DFT results

Crystal & Symmetry & Functional & Result \\
\hline
Ga7AsP3Sb3 & R3 & DFT (PBEsol) & hole conductivity effective mass (directional harmonic mean) 0.068 m0 \\
Sc4SbAs3Se8Te4 & R3m & r²SCAN+D3(BJ) & hole conductivity effective mass (directional harmonic mean) 0.205 m0; ScSbSe$_{2}$Te–ScAsSe$_{2}$Te mixing energy (R3m endmembers as reference) 0.249 meV per atom \\